DFT-HSE06 gives Au$_3$Bi$_2$Sb (Cmcm) a calculated band gap of 0.00 eV.

DFT-r2SCAN predicts that La2Rh3AgSn4 (P-4m2) has an unscreened free-carrier plasma energy ħω_p of 4.02 eV, a minimum unscreened ħω_p over polarizations of 2.85 eV, a ħω of the lowest plasmon of 13.42 eV, a localised surface plasmon Q factor (−ε$_1$/ε$_2$) for 633 nm light of 0.09, a solar absorptivity of the opaque material of 42 % and a fraction of daylight transmitted by a 10-nm-thick film of 37 %.

DFT-r2SCAN predicts that PtInBi (F$\bar{4}$3m) has an average volume per atom of 24.2 Å3/atom.

r2SCAN+rVV10 shifted to the HSE06 gap predicts that C$_{12}$H$_{40}$As$_2$Mn$_3$N$_8$S$_8$ (P$\bar{1}$) has a refractive index n (λ → ∞) of 1.86, an ε$_{inf}$ of 3.46, a 589 nm refractive index of 1.92, a Δn (long-wavelength limit) of 0.056, a Δn(589 nm) of 0.079 and an absorption threshold for vertical transitions at α = 1 μm⁻¹ of 3.06 eV.